Simulation summary

| Crystal | Space group | Method | Result | observed |
|---|---|---|---|---|
| tetragonal Co2MnGa | P4/mmm, #123 | r²SCAN | site-resolved magnetic moment (Co) 0.84 Bohr magnetons; site-resolved magnetic moment (Mn) 3.07 Bohr magnetons; site-resolved magnetic moment (Ga) -0.08 Bohr magnetons | Co2MnGa (L2_1, Fm-3m): ordered moment = 0.5 μB (for Co); Co2MnGa (L21, Fm-3m): ordered moment = 3 μB (for Mn) |
| hexagonal SrZr3N4 | P63/mmc, #194 | r²SCAN | average volume per atom 13 Å³ per atom | - |
| δ-zinc dicyanoaurate(I) | C2/c, #15 | r²SCAN | calculated direct band gap with SOC 2.88 eV | - |
| tetragonal Ba2Eu2Sb2O | I4/mmm, #139 | r²SCAN+rVV10 | CIELAB lightness L* 63; CIE a* -5; CIE 1976 b* coordinate -3; CIE 1976 a,b chroma 6 | - |
| orthorhombic FrGdHgS3 | Cmcm, #63 | HSE | calculated smallest valence-to-conduction band separation at the same k-point 2.93 eV; calculated Eg^SOC 2.90 eV | - |
| triclinic BiMn(BO3)2 | P-1, #2 | r²SCAN+U shifted to the HSE06 gap | refractive index extrapolated to infinite wavelength 2.08; optical dielectric constant 4.31; optical constant n at 589 nm 2.16; optical anisotropy Δn in the long-wavelength limit 0.219; birefringence at a wavelength of 589 nm 0.277; direct absorption edge (α = 1 μm⁻¹) 2.69 eV | - |
| Y2InSe | Cmcm | r²SCAN+rVV10 | CIELAB lightness L* 70; CIE a* -3; CIE 1976 b* coordinate 9; CIE 1976 a,b chroma 10 | - |
| cubic Ba3GaO | Pm-3m, #221 | r²SCAN+rVV10 | CIELAB lightness L* 68; CIE a* 1; CIE 1976 b* coordinate 3; CIE 1976 a,b chroma 3 | - |